Calculated properties

an isolated pair of neutral F and Ir atoms (lowest electronic state found, head-on collision, by centre-of-mass energy) was studied in scalar-relativistic LDA (remark: not checked against measurements; lacks spin-orbit coupling, which matters here), where its closest-approach distance at 1 eV equals 1.376 Å, its closest-approach distance at 3 eV equals 1.339 Å, its closest-approach distance at 10 eV equals 1.248 Å, its closest-approach distance at 30 eV equals 1.108 Å, its closest-approach distance at 100 eV equals 0.901 Å and its closest-approach distance at 300 eV equals 0.701 Å.

Within scalar-relativistic MP2, an isolated Be⁰–N⁰ atom pair (lowest electronic state found, head-on collision, by centre-of-mass energy) (remark: not checked against measurements) is found to have a closest-approach distance at 1 eV of 1.140 Å, a closest-approach distance at 3 eV of 1.058 Å, a closest-approach distance at 10 eV of 0.917 Å, a closest-approach distance at 30 eV of 0.735 Å, a closest-approach distance at 100 eV of 0.4741 Å and a closest-approach distance at 300 eV of 0.3051 Å.

an isolated neutral O–O atom pair (lowest electronic state found, head-on collision, by centre-of-mass energy) was studied in scalar-relativistic ωB97M-V (remark: not checked against measurements; the basis may hold a barely bound electron too tightly), where its closest-approach distance at 30 eV equals 0.723 Å.

an isolated F⁰–Mg⁰ atom pair (lowest electronic state found, head-on collision, by centre-of-mass energy) was studied in scalar-relativistic ωB97M-V (remark: not checked against measurements), where its closest-approach distance at 1 eV equals 1.298 Å, its closest-approach distance at 3 eV equals 1.249 Å, its closest-approach distance at 10 eV equals 1.138 Å, its closest-approach distance at 30 eV equals 0.979 Å, its closest-approach distance at 100 eV equals 0.717 Å and its closest-approach distance at 300 eV equals 0.4919 Å.

an isolated O⁰–Os⁰ atom pair (lowest electronic state found, head-on collision, by centre-of-mass energy) was studied in scalar-relativistic PBE0 (remark: not checked against measurements), where its closest-approach distance at 300 eV equals 0.679 Å, its closest-approach distance at 1000 eV equals 0.4826 Å and its closest-approach distance at 3000 eV equals 0.3279 Å.

Within scalar-relativistic Hartree-Fock, an isolated pair of neutral K and Xe atoms (lowest electronic state found, head-on collision, by centre-of-mass energy) (remark: not checked against measurements) is found to have a closest-approach distance at 1000 eV of 0.609 Å and a closest-approach distance at 3000 eV of 0.4136 Å.

an isolated Ne⁰–Cs⁰ atom pair (lowest electronic state found, head-on collision, by centre-of-mass energy) was studied in scalar-relativistic Hartree-Fock (remark: not checked against measurements), where its closest-approach distance at 1 eV equals 2.346 Å, its closest-approach distance at 3 eV equals 2.022 Å, its closest-approach distance at 10 eV equals 1.656 Å, its closest-approach distance at 30 eV equals 1.309 Å, its closest-approach distance at 100 eV equals 0.994 Å and its closest-approach distance at 300 eV equals 0.759 Å.

Within scalar-relativistic CCSD(T), an isolated Au⁰–Bi⁰ atom pair (lowest electronic state found, head-on collision, by centre-of-mass energy) (remark: not checked against measurements) is found to have a closest-approach distance at 300 eV of 1.073 Å.

an isolated pair of neutral S and Br atoms (lowest electronic state found, head-on collision, by centre-of-mass energy) was studied in scalar-relativistic LDA (remark: not checked against measurements), where its closest-approach distance at 1000 eV equals 0.518 Å and its closest-approach distance at 3000 eV equals 0.3425 Å.

Within scalar-relativistic PBE0, an isolated Ar⁰–La⁰ atom pair (lowest electronic state found, head-on collision, by centre-of-mass energy) (remark: not checked against measurements) is found to have a closest-approach distance at 1 eV of 2.459 Å, a closest-approach distance at 3 eV of 2.169 Å, a closest-approach distance at 10 eV of 1.819 Å, a closest-approach distance at 30 eV of 1.496 Å, a closest-approach distance at 100 eV of 1.155 Å and a closest-approach distance at 300 eV of 0.863 Å.

Within scalar-relativistic MP2, an isolated N⁰–Se⁰ atom pair (lowest electronic state found, head-on collision, by centre-of-mass energy) (remark: not checked against measurements) is found to have a closest-approach distance at 3000 eV of 0.2475 Å.

Within scalar-relativistic PBE0, an isolated pair of neutral As and Lu atoms (lowest electronic state found, head-on collision, by centre-of-mass energy) (remark: not checked against measurements) is found to have a closest-approach distance at 1 eV of 1.901 Å, a closest-approach distance at 3 eV of 1.819 Å, a closest-approach distance at 10 eV of 1.639 Å, a closest-approach distance at 30 eV of 1.404 Å, a closest-approach distance at 100 eV of 1.133 Å and a closest-approach distance at 300 eV of 0.893 Å.

an isolated Na⁰–As⁰ atom pair (lowest electronic state found, head-on collision, by centre-of-mass energy) was studied in scalar-relativistic r²SCAN (remark: not checked against measurements), where its closest-approach distance at 1000 eV equals 0.4484 Å and its closest-approach distance at 3000 eV equals 0.2957 Å.

Within scalar-relativistic CCSD(T), an isolated N⁰–Co⁰ atom pair (lowest electronic state found, head-on collision, by centre-of-mass energy) (remark: not checked against measurements) is found to have a closest-approach distance at 1000 eV of 0.3599 Å and a closest-approach distance at 3000 eV of 0.2235 Å.

an isolated pair of neutral Zn atoms (lowest electronic state found, head-on collision, by centre-of-mass energy) was studied in scalar-relativistic Hartree-Fock (remark: not checked against measurements), where its closest-approach distance at 1 eV equals 2.369 Å, its closest-approach distance at 3 eV equals 1.949 Å, its closest-approach distance at 10 eV equals 1.557 Å, its closest-approach distance at 30 eV equals 1.268 Å, its closest-approach distance at 100 eV equals 1.007 Å and its closest-approach distance at 300 eV equals 0.780 Å.

an isolated S⁰–Ni⁰ atom pair (lowest electronic state found, head-on collision, by centre-of-mass energy) was studied in scalar-relativistic ωB97M-V (remark: not checked against measurements), where its closest-approach distance at 1 eV equals 1.511 Å, its closest-approach distance at 3 eV equals 1.448 Å, its closest-approach distance at 10 eV equals 1.309 Å, its closest-approach distance at 30 eV equals 1.118 Å, its closest-approach distance at 100 eV equals 0.878 Å and its closest-approach distance at 300 eV equals 0.684 Å.